| crystal | symmetry | system | method | remark | E_surf [J m-2] |
|---|---|---|---|---|---|
| Y12Ni6In | Im-3 | (310) surface | r2SCAN meta-GGA | - | 1.23 |
| Ga2BiP | I-42d | (001) surface | r2SCAN+rVV10 | - | 0.86 |
| CrRu3 | P63/mmc | (10-12) surface | r2SCAN meta-GGA | - | 2.80 |
| orthorhombic LaTiTaO6 | Pna21, orthorhombic | (001) slab | r2SCAN meta-GGA | - | 1.21 |
| tetragonal AgCu2NbSe4 | P-42m, tetragonal | (100) slab | r2SCAN meta-GGA | - | 0.43 |
| LaSc3S6 | P21/m | (113) surface | r2SCAN+rVV10 | - | 0.87 |
| orthorhombic Tl2SnTe3 | Pnma, orthorhombic | (010) slab | r2SCAN meta-GGA | - | 0.16 |
| triclinic Ge3Si13 | P1, triclinic | (021) slab | r2SCAN meta-GGA | may be polar | 1.57 |
| rhombohedral Al2Hf5N3 | R-3m, rhombohedral | (01-12) slab | r2SCAN meta-GGA | - | 1.77 |
| tetragonal PrNi2Bi2 | P4/nmm, tetragonal | (211) slab, non-spin-polarized | r2SCAN+rVV10 | - | 0.92 |
| Ca2GeS4 | Pnma | (010) surface | r2SCAN+rVV10 | - | 0.76 |
| monoclinic LuMoO4 | C2/c, monoclinic | (021) slab | r2SCAN meta-GGA | perhaps lowered by a distortion | 1.11 |